{"compound": "Mn₂NiRh₅B₂", "space_group": "#127", "method": "r2SCAN", "magnetisation [T]": 0.15, "spin polarisation at Fermi level [%]": -17}
{"compound": "LiV₂(PO₄)(P₂O₇)", "space_group": "#5", "method": "r2SCAN+U", "magnetisation [T]": 0.24}
{"compound": "Ag₂VCl₆", "space_group": "#14", "method": "r2SCAN+U+rVV10", "magnetisation [T]": 0.061}
{"compound": "YMnRuC₂", "space_group": "#119", "method": "r2SCAN", "magnetisation [T]": 0.43, "spin polarisation at Fermi level [%]": -8}
{"compound": "K₂EuNb₆F₁₈", "space_group": "#148", "method": "r2SCAN", "magnetisation [T]": 0.20}
{"compound": "La₃In₂Ga₂", "space_group": "#12", "method": "r2SCAN", "magnetisation [T]": 0.026, "spin polarisation at Fermi level [%]": 10}
{"compound": "Yb₅Re₂O₁₂", "space_group": "#12", "method": "r2SCAN", "magnetisation [T]": 0.19, "spin polarisation at Fermi level [%]": -93}
{"compound": "Cs2Rb(CO3)2", "space_group": "C2/m", "method": "r2SCAN", "magnetisation [T]": 0.055, "spin polarisation at Fermi level [%]": -100}
{"compound": "Tl2UPuBr8", "space_group": "P2/m", "method": "r2SCAN+U", "magnetisation [T]": 0.20}
{"compound": "LaNbVO₆", "space_group": "#5", "method": "r2SCAN+U", "magnetisation [T]": 0.097}
{"compound": "Fe₆Ga₂B", "space_group": "#189", "method": "r2SCAN", "magnetisation [T]": 1.68, "spin polarisation at Fermi level [%]": -71}
{"compound": "NaEuGdH₆", "space_group": "#143", "method": "r2SCAN", "magnetisation [T]": 1.48}